* HoRh2Ge2 (space group I4/mmm): r²SCAN calculated density 9.95 g/cm³, energy relative to competing phases -19 meV per atom, density of states at the Fermi energy 0.47 per eV per atom
* Ba12PtAu6 (space group R-3): r²SCAN calculated density 6.08 g/cm³, energy relative to competing phases 21 meV per atom, cohesive energy per atom 3.29 eV/atom, density of states at the Fermi energy 0.78 per eV per atom
* Fe5Ga3 (space group Cmmm): r²SCAN calculated density 7.98 g/cm³, energy relative to competing phases 28 meV per atom, cohesive energy per atom 4.07 eV/atom, density of states at the Fermi energy 0.36 per eV per atom
* BaAu3Bi3 (space group Pmmn): r²SCAN calculated density 11.43 g/cm³, energy relative to competing phases 45 meV per atom, cohesive energy per atom 3.09 eV/atom, density of states at the Fermi energy 0.35 per eV per atom
* YBi3O6 (space group Ia-3): r²SCAN calculated density 8.17 g/cm³, energy relative to competing phases 101 meV per atom, cohesive energy per atom 4.65 eV/atom
* CuGa5S8 (space group C2): r²SCAN calculated density 3.84 g/cm³, energy relative to competing phases -3 meV per atom, cohesive energy per atom 3.77 eV/atom
* Na2Ti6O13 (space group C2/m): r2SCAN+rVV10 calculated density 3.54 g/cm³, energy relative to competing phases 9 meV per atom, cohesive energy per atom 6.47 eV/atom
* CdIn3AsTe4 (space group P1): r2SCAN+rVV10 calculated density 5.72 g/cm³, energy relative to competing phases 7 meV per atom, cohesive energy per atom 2.92 eV/atom
* Ru3Si (space group P4/mmm): r²SCAN calculated density 10.59 g/cm³, energy relative to competing phases 76 meV per atom, cohesive energy per atom 6.14 eV/atom, density of states at the Fermi energy 0.61 per eV per atom
* KYTe2 (space group R-3m): r2SCAN+rVV10 calculated density 4.55 g/cm³, energy relative to competing phases -161 meV per atom, cohesive energy per atom 4.23 eV/atom
* HgZrS2 (space group R-3m): rev-vdW-DF2 calculated density 5.94 g/cm³
* NbMo3 (space group Immm): r²SCAN calculated density 9.78 g/cm³, energy relative to competing phases 2 meV per atom, cohesive energy per atom 5.92 eV/atom, density of states at the Fermi energy 0.48 per eV per atom
* orthorhombic platinum monogermanide: r2SCAN+rVV10 calculated density 13.71 g/cm³, energy relative to competing phases -36 meV per atom, cohesive energy per atom 5.57 eV/atom, density of states at the Fermi energy 0.23 per eV per atom
* Aurivillius-phase strontium bismuth tantalum oxide (space group Cmc2_1): r2SCAN+rVV10 calculated density 8.84 g/cm³, energy relative to competing phases -25 meV per atom, cohesive energy per atom 6.18 eV/atom [experiment: density 8.801 g/cm³ (from XRD lattice parameters)]
* BaAlGeF (space group P4/nmm): r2SCAN+rVV10 calculated density 4.88 g/cm³, energy relative to competing phases -27 meV per atom, cohesive energy per atom 4.66 eV/atom, density of states at the Fermi energy 0.12 per eV per atom
* KNaSmTaO5 (space group P4/nmm): r²SCAN calculated density 5.90 g/cm³, energy relative to competing phases -9 meV per atom
* L21 Ni2MnGa: r²SCAN calculated density 8.37 g/cm³, energy relative to competing phases 11 meV per atom, cohesive energy per atom 4.22 eV/atom, density of states at the Fermi energy 0.81 per eV per atom [experiment: density 8.1 g/cm³ (cubic austenite, single crystal, composition close to stoichiometric)]
* Hf2CN (space group P4/mmm): r²SCAN calculated density 13.22 g/cm³, energy relative to competing phases 12 meV per atom, cohesive energy per atom 7.84 eV/atom, density of states at the Fermi energy 0.21 per eV per atom
* InSiSb (space group Imm2): r2SCAN+rVV10 calculated density 5.05 g/cm³, energy relative to competing phases 155 meV per atom, cohesive energy per atom 3.40 eV/atom, density of states at the Fermi energy 0.01 per eV per atom
* Y4As3 (space group R-3m): r2SCAN+rVV10 calculated density 5.19 g/cm³, energy relative to competing phases 55 meV per atom, cohesive energy per atom 5.31 eV/atom, density of states at the Fermi energy 0.38 per eV per atom
* LiVCl4 (space group P2/c): r2SCAN+rVV10 calculated density 2.64 g/cm³, energy relative to competing phases 1 meV per atom, cohesive energy per atom 3.79 eV/atom
* ScTiO (space group P-3m1): r²SCAN calculated density 4.42 g/cm³, energy relative to competing phases 132 meV per atom, cohesive energy per atom 5.86 eV/atom, density of states at the Fermi energy 0.28 per eV per atom
* ordered ScSe0.75S0.25 (space group R-3m): r²SCAN calculated density 4.73 g/cm³, energy relative to competing phases 41 meV per atom, cohesive energy per atom 5.21 eV/atom, density of states at the Fermi energy 0.55 per eV per atom
* Sr2CdWO6 (space group P2_1/c): r²SCAN calculated density 6.90 g/cm³, energy relative to competing phases -6 meV per atom, cohesive energy per atom 5.60 eV/atom
* Ti3Pt (space group Pm-3n): r²SCAN calculated density 8.82 g/cm³, energy relative to competing phases -117 meV per atom, cohesive energy per atom 5.63 eV/atom, density of states at the Fermi energy 0.71 per eV per atom
* Li5NCl2 (space group R-3m): rev-vdW-DF2 calculated density 1.84 g/cm³, energy relative to competing phases 0 meV per atom
* Rb6MgCl8 (space group Fm-3m): r²SCAN calculated density 2.51 g/cm³, energy relative to competing phases 26 meV per atom, cohesive energy per atom 3.31 eV/atom
* calcio-olivine (calcium orthosilicate): r2SCAN+rVV10 calculated density 3.01 g/cm³, energy relative to competing phases -21 meV per atom, cohesive energy per atom 6.32 eV/atom [experiment: density 2.97 g/cm³ (γ (shannonite))]
* Ca2Sb2O7 (space group Imma): r²SCAN calculated density 5.17 g/cm³, energy relative to competing phases -81 meV per atom, cohesive energy per atom 5.01 eV/atom
* La6CoTl2 (space group Amm2): r2SCAN+rVV10 calculated density 7.83 g/cm³, energy relative to competing phases 57 meV per atom, cohesive energy per atom 4.17 eV/atom, density of states at the Fermi energy 0.80 per eV per atom
* NaBa3In (space group Cmcm): r2SCAN+rVV10 calculated density 3.98 g/cm³, energy relative to competing phases 48 meV per atom, cohesive energy per atom 2.33 eV/atom, density of states at the Fermi energy 0.72 per eV per atom
* Mg2CdZn2Se5 (space group Imm2): r²SCAN calculated density 4.51 g/cm³, energy relative to competing phases 14 meV per atom, cohesive energy per atom 3.08 eV/atom